Q: What does DFT-r2SCAN give for La₃PdAu₂Hg₂In (space group No. 38)?
A: The optical absorption per unit volume of a small spherical particle in water between 400 and 700 nm is 22 μm²/μm³ and the optical absorption per unit volume of a small spherical particle in water between 700 and 1350 nm is 5.1 μm²/μm³.

Q: What does DFT-r2SCAN give for TaPd5P (space group P4/mmm)?
A: The optical absorption per unit volume of a small spherical particle in water between 400 and 700 nm is 12 μm²/μm³ and the optical absorption per unit volume of a small spherical particle in water between 700 and 1350 nm is 3.3 μm²/μm³.

Q: What does DFT-r2SCAN give for MgIn9Bi2 (space group P4/mmm)?
A: The optical absorption per unit volume of a small spherical particle in water between 400 and 700 nm is 5.7 μm²/μm³ and the optical absorption per unit volume of a small spherical particle in water between 700 and 1350 nm is 1.4 μm²/μm³.

Q: What does DFT-r2SCAN give for SrPd₆Si₆ (space group No. 72)?
A: The optical absorption per unit volume of a small spherical particle in water between 400 and 700 nm is 16 μm²/μm³ and the optical absorption per unit volume of a small spherical particle in water between 700 and 1350 nm is 5.0 μm²/μm³.

Q: What does DFT-r2SCAN give for Pd₅Sn₃ (space group No. 65)?
A: The optical absorption per unit volume of a small spherical particle in water between 400 and 700 nm is 22 μm²/μm³ and the optical absorption per unit volume of a small spherical particle in water between 700 and 1350 nm is 5.7 μm²/μm³.

Task: estimate the DFT-r2SCAN result for Ta6Rh5Pt (space group Immm).
Answer: optical absorption per unit volume of a small spherical particle in water between 400 and 700 nm 11 μm²/μm³ and optical absorption per unit volume of a small spherical particle in water between 700 and 1350 nm 6.1 μm²/μm³

Task: estimate the DFT-r2SCAN result for Zr2PdGa3 (space group Cm).
Answer: optical absorption per unit volume of a small spherical particle in water between 400 and 700 nm 13 μm²/μm³ and optical absorption per unit volume of a small spherical particle in water between 700 and 1350 nm 5.7 μm²/μm³

Q: What does DFT-r2SCAN give for HfSb (space group No. 194)?
A: The optical absorption per unit volume of a small spherical particle in water between 400 and 700 nm is 14 μm²/μm³ and the optical absorption per unit volume of a small spherical particle in water between 700 and 1350 nm is 7.4 μm²/μm³.

Task: estimate the DFT-r2SCAN result for Zr₂Ni₄AlSb (space group No. 164).
Answer: optical absorption per unit volume of a small spherical particle in water between 400 and 700 nm 11 μm²/μm³ and optical absorption per unit volume of a small spherical particle in water between 700 and 1350 nm 5.6 μm²/μm³

Q: What does DFT-r2SCAN give for Ba₃Au₄In₄ (space group No. 71)?
A: The optical absorption per unit volume of a small spherical particle in water between 400 and 700 nm is 32 μm²/μm³ and the optical absorption per unit volume of a small spherical particle in water between 700 and 1350 nm is 5.9 μm²/μm³.

Q: What does DFT-r2SCAN give for TaNb₄Pt (space group No. 11)?
A: The optical absorption per unit volume of a small spherical particle in water between 400 and 700 nm is 12 μm²/μm³ and the optical absorption per unit volume of a small spherical particle in water between 700 and 1350 nm is 3.0 μm²/μm³.

Q: What does DFT-r2SCAN give for Co₃Cu (space group No. 166)?
A: The optical absorption per unit volume of a small spherical particle in water between 400 and 700 nm is 15 μm²/μm³ and the optical absorption per unit volume of a small spherical particle in water between 700 and 1350 nm is 4.0 μm²/μm³.

Q: What does DFT-r2SCAN give for Hf₂Rh₂Cu₂InAl (space group No. 115)?
A: The optical absorption per unit volume of a small spherical particle in water between 400 and 700 nm is 14 μm²/μm³ and the optical absorption per unit volume of a small spherical particle in water between 700 and 1350 nm is 6.1 μm²/μm³.

Task: estimate the DFT-r2SCAN result for BaCa₂LaPd (space group No. 123).
Answer: optical absorption per unit volume of a small spherical particle in water between 400 and 700 nm 38 μm²/μm³ and optical absorption per unit volume of a small spherical particle in water between 700 and 1350 nm 7.8 μm²/μm³

Q: What does DFT-r2SCAN give for SrMg2Au2 (space group P4/mmm)?
A: The optical absorption per unit volume of a small spherical particle in water between 400 and 700 nm is 32 μm²/μm³ and the optical absorption per unit volume of a small spherical particle in water between 700 and 1350 nm is 2.5 μm²/μm³.

Q: What does DFT-r2SCAN give for Sc₄TiAs₅ (space group No. 87)?
A: The optical absorption per unit volume of a small spherical particle in water between 400 and 700 nm is 13 μm²/μm³ and the optical absorption per unit volume of a small spherical particle in water between 700 and 1350 nm is 6.3 μm²/μm³.